{"formula": "Al₂CoRu", "sg": "P4/mmm, #123", "case": "at a pressure of 6 GPa", "xc": "DFT (PBEsol)", "lowest optical phonon at the zone centre (negative if imaginary) [cm⁻¹]": 192.7}
{"formula": "RbAu3Se2", "sg": "P-3m1", "case": "+1.5% uniaxial strain along [0001]", "xc": "DFT (PBE)", "lowest optical phonon at the zone centre (negative if imaginary) [cm⁻¹]": 24.96, "mean electronic relative permittivity": 5.646, "long-wavelength refractive index (mean over directions)": 2.376}
{"formula": "HfLaKO₄", "sg": "P4/nmm, #129", "xc": "r2SCAN meta-GGA", "lowest optical phonon at the zone centre (negative if imaginary) [cm⁻¹]": 45.17}
{"formula": "BiSbSTe2", "case": "sheet", "xc": "DFT (PBE)", "lowest optical phonon at the zone centre (negative if imaginary) [cm⁻¹]": 40.50}
{"formula": "KRbSe₃", "sg": "Cmc2₁, #36", "xc": "DFT (PBEsol)", "lowest optical phonon at the zone centre (negative if imaginary) [cm⁻¹]": 43.47}
{"formula": "ordered Ge₀.₃₇₅Si₀.₆₂₅", "sg": "Amm2, #38", "xc": "Tersoff (force field)", "lowest optical phonon at the zone centre (negative if imaginary) [cm⁻¹]": 123.8}
{"formula": "orthorhombic iron disulfide", "case": "uniaxial [001] strain of +1.6%", "xc": "r2SCAN meta-GGA", "lowest optical phonon at the zone centre (negative if imaginary) [cm⁻¹]": 209.3}
{"formula": "cubic lanthanum aluminate", "sg": "Pm3̄m, #221", "xc": "MACE-MPA-0+D3(BJ) (machine-learned potential)", "lowest optical phonon at the zone centre (negative if imaginary) [cm⁻¹]": 139.3}
{"formula": "cubic Laves phase Ir₂Sr", "xc": "DFT (PBEsol)", "lowest optical phonon at the zone centre (negative if imaginary) [cm⁻¹]": 26.96}
{"formula": "WSSe", "case": "sheet, +3% biaxial strain in its plane", "xc": "DFT (PBEsol)", "lowest optical phonon at the zone centre (negative if imaginary) [cm⁻¹]": 197.8}
{"formula": "Nb₂VCN₂", "sg": "P6̄m2, #187", "xc": "MACE-MPA-0 (machine-learned potential)", "lowest optical phonon at the zone centre (negative if imaginary) [cm⁻¹]": 101.7}
{"formula": "AlN", "sg": "Fm-3m", "case": "+2% uniaxial strain along [111]", "xc": "PBE+D3", "lowest optical phonon at the zone centre (negative if imaginary) [cm⁻¹]": 437.0}
{"formula": "CdPbBi2", "sg": "P-4m2", "xc": "DFT (PBE)", "lowest optical phonon at the zone centre (negative if imaginary) [cm⁻¹]": 21.66}
{"formula": "NiRuGe₂", "sg": "P4/mmm, #123", "case": "under biaxial strain of +3% in the (001) plane", "xc": "WC", "lowest optical phonon at the zone centre (negative if imaginary) [cm⁻¹]": 53.90}
{"formula": "GaCu₂ScO₄", "sg": "P3̄m1, #164", "xc": "r2SCAN meta-GGA", "lowest optical phonon at the zone centre (negative if imaginary) [cm⁻¹]": 52.61}
{"formula": "CTa₂", "sg": "P3̄m1, #164", "case": "at the lattice parameters of CV₂", "xc": "r2SCAN meta-GGA", "lowest optical phonon at the zone centre (negative if imaginary) [cm⁻¹]": 175.5}
{"formula": "V₃TaSi₃Ge", "sg": "Pmm2, #25", "xc": "PET-MAD-S 1.6 (machine-learned potential)", "lowest optical phonon at the zone centre (negative if imaginary) [cm⁻¹]": -130.1}
{"formula": "Zn₅Ge", "sg": "R32, #155", "xc": "PET-OMat-S (machine-learned potential)", "remark": "doubtful: it relaxed to a cell whose proportions differ from the given one's by over 8%", "lowest optical phonon at the zone centre (negative if imaginary) [cm⁻¹]": -26.51}
{"formula": "In₂NP", "sg": "P3m1, #156", "xc": "DFT (PBEsol)", "lowest optical phonon at the zone centre (negative if imaginary) [cm⁻¹]": 57.35}
{"formula": "ordered Sn₀.₅Si₀.₅O₂", "sg": "C222₁, #20", "case": "+2.4% axial strain along [100] at fixed cross-section", "xc": "DFT (PBE)", "lowest optical phonon at the zone centre (negative if imaginary) [cm⁻¹]": 43.18, "mean electronic relative permittivity": 2.676, "long-wavelength refractive index (mean over directions)": 1.636}
{"formula": "In₂PCl", "sg": "R3̄m, #166", "xc": "PET-OMat-S (machine-learned potential)", "lowest optical phonon at the zone centre (negative if imaginary) [cm⁻¹]": -132.3}
{"formula": "ordered Si₀.₅Ge₀.₅", "sg": "P6̄m2, #187", "case": "under biaxial strain of +1.6% in the (101̄0) plane", "xc": "CHGNet 0.3.0 (machine-learned potential)", "lowest optical phonon at the zone centre (negative if imaginary) [cm⁻¹]": 30.85}
{"formula": "CuMoTi", "sg": "F4̄3m, #216", "xc": "EAM (force field)", "lowest optical phonon at the zone centre (negative if imaginary) [cm⁻¹]": 151.8}
{"formula": "Be₂RbBO₃F₂", "sg": "R32, #155", "lab value": "size of the birefringence 0.073 (at 694.3 nm)", "xc": "DFT (PBE)", "lowest optical phonon at the zone centre (negative if imaginary) [cm⁻¹]": 72.42, "mean electronic relative permittivity": 2.187, "long-wavelength refractive index (mean over directions)": 1.479, "birefringence (extraordinary less ordinary index)": -0.081}